DFT results

ZnSn2 [C2/m, No. 12] by GGA-PBEsol → formation energy 0.09 eV per atom